First-principles data

Task: estimate the rev-vdW-DF2//r²SCAN+rVV10 result for the reaction Ru(tmm)(CO)3 → C7H5O3Ru* + H* (by C-H scission, with the H going to the surface's N; Ru(tmm)(CO)3 = tricarbonyl(trimethylenemethane)ruthenium) on clean TiN(100) surface (1.16 nm² supercell) (remark: not checked against measurements).
Answer: reaction energy (from the separated reactants to the adsorbed products) 0.39 eV

Task: estimate the LAK on r²SCAN geometries result for an In atom (bonded to 5 O; to 6 O without the defect; 2.34 Å from the defect) at an O vacancy (charge +2; the missing O was bonded to 2 In and 2 Zn; nearest metals Zn at 2.1 Å, In at 2.3 Å, In at 2.4 Å, Zn at 2.6 Å and Ga at 3.2 Å) in glassy InGaZnO4 (remark: such values missed their lab check, which had only other elements; a learned potential made the glass).
Answer: quadrupole coupling C_Q of ¹¹⁵In -114 MHz

Task: estimate the ωB97X-D3(BJ) result for gaseous NMe3⁺ (doublet, cation of: trimethylamine).
Answer: shortest C-H bond length 1.096 Å, longest C-H bond length 1.104 Å and C-N bond length 1.445 Å

Q: What does r²SCAN+rVV10 give for trisilylamine adsorbed on bare rutile SnO2(110) (molecular adsorption, coverage 0.78 nm⁻²) (remark: at best metastable, as a reacted form is lower in r2SCAN+rVV10)?
A: The shortest bond from adsorbate N to surface Sn is 2.27 Å, the shortest bond from adsorbate Si to surface O is 1.74 Å, the largest change in Si-N bond length on adsorption is 0.212 Å and the largest change in Si-H bond length on adsorption is 0.044 Å.

Q: What does PBEsol give for TaC as a non-crystalline solid (melt-quench model) (remark: some light atoms bonded to each other; a learned potential made the glass)?
A: The density is 13.2 g/cm³ and the volume change from the Fm-3m crystal with as many atoms (uncertain by 0.5 points or more) is 10.6 %.

Q: What does HSE06 ΔSCF give for a Si atom (bonded to 1 O at 1.64 Å, 2 N at 1.77 to 1.79 Å and 1 Si at 2.56 Å; 1.4 Å from the defect's centre; 2.0 Å into the amorphous Si4O5N2 from the interface) at an O vacancy (charge 0; 2.7 Å into the amorphous Si4O5N2 from the interface) in a stack of Si4O5N2/Si(001) (remark: atoms' shifts narrowly missed their lab check; one small model of the interface; the frozen core made Si's shifts 12% too large in test molecules; includes this model's interface dipole)?
A: The core-level Si 2p binding-energy shift (relative to the mean line inside the Si without the defect) is 2.94 eV.

Q: What does PBEsol on rescaled r²SCAN geometries give for F trapped at a vacancy of Ru in Ru2Al3 in I4/mmm (F next to 5 Al, including the vacancy's formation, F taken from HF with release of H2, removed Ru referred to the pure element) (remark: not checked against measurements)?
A: The solution energy (without zero-point energy) is 2.00 eV and the solution energy (with zero-point energy from r2SCAN) is 1.92 eV.

Q: What does r²SCAN-D4/SMD//B3LYP-D4 give for Si–O bond scission in Si(CH3)2(OH)-OSiH3, a molecular model of low-k organosilicate glass, via acidic hydrolysis with H3O⁺ in water (associative pathway, 3 additional explicit waters, etchant concentration 1 mol/L) (remark: this method missed its lab check; probably too high, as the hydronium must stay beside the bond)?
A: The Gibbs energy barrier at 25 °C (largest rise from the reactants or any minimum reached first) is 100.5 kJ/mol and the log10 of the Eyring rate per bond in s⁻¹ (25 °C, 1 mol/L of etchant) is -4.8.

Task: estimate the PBEsol result for a lone copper atom on rhodium (111) carrying 25% of a monolayer of nitrogen (remark: the added element's arrangement is assumed).
Answer: distance to the nearest Rh atom (at the easiest hop's saddle) 2.40 Å, height above the clean surface's outermost atom (at the easiest hop's saddle) 0.91 Å, Bader charge (at the easiest hop's saddle) 0.31 e and magnitude of its Hirshfeld spin moment (at the easiest hop's saddle) 0.00 μB

Q: What does TASK on r²SCAN geometries give for InAs (F-43m) with Se on 1.56% of the As sites (2.8×10²⁰ cm⁻³) (periodic array of neutral dopants, at the undoped r2SCAN+rVV10 lattice, no spin-orbit coupling) (remark: not checked against measurements)?
A: The Fermi level above the conduction band edge (undoped host with as many electrons in rigid bands) is 1.131 eV and the density of states at the Fermi level (undoped host with as many electrons in rigid bands) is 1.2e+21 per eV per cm³.

Q: What does PBE0-D3(BJ) give for the gas-phase reaction NbCl4 → NbCl3 + Cl (remark: not checked against measurements)?
A: The reaction enthalpy at 298 K is 402.4 kJ/mol and the reaction entropy at 298 K and 1 bar is 142 J/(mol K).

Task: estimate the r²SCAN+rVV10 result for an N atom (bonded to 2 N, and to Ru of the surface) of intact adsorbed benzotriazole on clean RuAl(110) surface (adsorption density 1.00 nm⁻²).
Answer: shortest bond length N-N 1.37 Å, longest bond length N-N 1.40 Å, bond length N-Ru (to the surface) 2.13 Å and height above the adsorbate-free surface's top heavy atom 2.1 Å

Task: estimate the scalar-relativistic r²SCAN result for the isolated neutral P–Zn diatomic system (most stable electronic state found).
Answer: highest occupied orbital energy (0.2 Å apart) -4.06 eV, highest occupied orbital energy (0.25 Å apart) -3.74 eV, highest occupied orbital energy (0.3 Å apart) -3.26 eV, highest occupied orbital energy (0.35 Å apart) -2.15 eV, highest occupied orbital energy (0.4 Å apart) -1.94 eV and highest occupied orbital energy (0.45 Å apart) -2.17 eV

Task: estimate the transition-state theory on r²SCAN+rVV10 result for the reaction OH* + Hthd → thd* + H2O (Hthd = 2,2,6,6-tetramethyl-3,5-heptanedione (enol)) on a-SiO2 with a surface OH coverage of 4.1 per nm² (10 Pa gas pressure, 1.45 nm² cell) (remark: this method missed its lab check on sticking probabilities; one patch of a glass that a learned potential made; the slab has a lower form).
Answer: Arrhenius activation energy of the reaction from the adsorbed state (250 °C) 1.17 eV, log10 of the prefactor of the reaction from the adsorbed state in s⁻¹ (250 °C) 12.0, log10 of the rate constant of the reaction from the adsorbed state in s⁻¹ (250 °C) 0.7, log10 of the reverse rate constant in s⁻¹ (250 °C) 6.9 and log10 of the reaction probability per collision (250 °C) -6.9

Q: What does ωB97M-V/C-PCM//B3LYP-D4 give for the aqueous cleavage of the Si-N bond of Si(OH)3-N(CH3)2 (a cluster model of SiCN) by HF with H3O⁺ (3 further explicit waters, etchant at 1 mol/L, its parts already together, associative path) (remark: this method missed its lab check)?
A: The Gibbs energy of the reactant complex relative to the separated reactants (25 °C) is -47.8 kJ/mol, the Gibbs energy of the first transition state relative to the separated reactants (Si-F forms and H transfer, 25 °C) is -26.0 kJ/mol, the Gibbs energy of the intermediate relative to the separated reactants (adduct, 25 °C) is -67.7 kJ/mol, the Gibbs energy of the second transition state relative to the separated reactants (Si-N breaks and H transfer, 25 °C) is -29.0 kJ/mol and the Gibbs energy of the product complex relative to the separated reactants (25 °C) is -139.8 kJ/mol.

Q: What does ωB97M-V//PBE0-D3(BJ) give for the gas-phase reaction Ag(hfac) + H2O → Ag(OH) + Hhfac (hfac: hexafluoroacetylacetonato) (remark: not checked against measurements)?
A: The reaction enthalpy at 298 K is 129.0 kJ/mol, the Gibbs energy of reaction at 298 K and 1 bar is 122 kJ/mol, the Gibbs energy of reaction at 500 K and 1 bar is 117 kJ/mol and the Gibbs energy of reaction at 700 K and 1 bar is 111 kJ/mol.

Task: estimate the r²SCAN+rVV10//rev-vdW-DF2 result for N2 adsorbed on Ru(0001) precovered with 7.9 CO per nm² (1.02 nm² cell) (remark: the same calculation in rev-vdW-DF2 missed its lab check on clean surfaces).
Answer: adsorption energy (negative if bound) -0.63 eV and change in adsorption energy from the clean surface (positive if weaker) 0.21 eV

Task: estimate the HSE06 (partly with r²SCAN force constants) + T-matrix and Boltzmann transport result for a nitrogen substitutional (NSi) in silicon (uncharged, unpaired electrons: 1, N shifted off its ideal site) (remark: the same calculation in r2SCAN missed its lab check; leaves out scattering by the defect's spin or reorientation; from a small supercell, whose images affect the defect strongly).
Answer: lattice thermal conductivity at 300 K (1e17 defects/cm³) 174 W/(m K), lattice thermal conductivity at 300 K (1e18 defects/cm³) 171 W/(m K), lattice thermal conductivity at 300 K (1e19 defects/cm³) 152 W/(m K), lattice thermal conductivity at 300 K (1e20 defects/cm³) 92.7 W/(m K) and lattice thermal conductivity at 300 K (1e21 defects/cm³) 37.2 W/(m K)

Task: estimate the r2SCAN result for N on O's site in amorphous In-Zn oxide (In:Zn = 1:1) (at an O site originally bonded to Zn at 1.95 Å, In at 2.07 Å, Zn at 2.08 Å, In at 2.14 Å) (remark: a learned potential made the glass; not checked against measurements, and a related check on crystals missed; one site in one model).
Answer: transition level above valence band (+1/-1) 0.22 eV

Q: What does TASK give for a Si-centred dangling bond with O₂Si back-bonds near the interface of SiO2 grown on Si(111) (in the amorphous SiO2, 1.4 Å away from interface 1) (remark: one site in one model; the same calculation in HSE06 missed its lab check)?
A: The transition level above valence band of Si (+1/0) is 0.33 eV.

Q: What does r2SCAN give for AlN (wurtzite), Ca content 8.33% and Hf content 8.33% of cation sites ((0001) thin film under -3% biaxial strain, one quasirandom Al40Ca4Hf4N48 supercell) (remark: not checked against measurements)?
A: The longitudinal sound speed along c at open circuit is 9.44 km/s.

Q: What does rev-vdW-DF2 give for the reaction 5 [AlH(CH3)2]2(g) + TiI4(g) → TiAl2(s) + 4 Al(CH3)3(g) + 4 Al(CH3)2I(g) + 5 H2(g) (remark: this method missed its lab check, putting depositions too far uphill)?
A: The electronic reaction energy is 2.11 eV, the reaction free energy with each gas at 1 bar (200 °C) is -3.09 eV, the reaction free energy with each gas at 1 bar (300 °C) is -4.09 eV and the reaction free energy with each gas at 1 bar (400 °C) is -5.10 eV.

Q: What does LAK ΔSCF on r²SCAN geometries give for an O atom (neighbours Ga at 1.81 Å (which has 4 O), In at 2.18 Å (6 O), In at 2.20 Å (5 O); 2.52 Å from the defect) at an O vacancy (charge +2; the missing O was bonded to 3 In and 1 Ga; nearest metals In at 2.2 Å, Ga at 2.2 Å, In at 2.4 Å, In at 2.7 Å and Zn at 3.0 Å) in amorphous In-Ga-Zn oxide (In:Ga:Zn = 4:1:1) (remark: not checked against measurements; a learned potential made the glass; includes a lasting rearrangement of the glass; without the cell's charged background, about 0.2 eV higher per unit of positive charge)?
A: The core-level O 1s binding-energy shift (relative to its element's mean in the defect-free film) is 0.32 eV.

Q: What does rev-vdW-DF2 give for the band of the symmetric Hf-Cl stretch of Cl bonded to Hf (one mode per cell) at the reacting site after the step HfCl4 → HfCl3* + Cl* on bare (111)-oriented Al (cell area 1.1 nm²) (remark: the product may have lower forms)?
A: The mean length of the stretching bonds is 2.346 Å.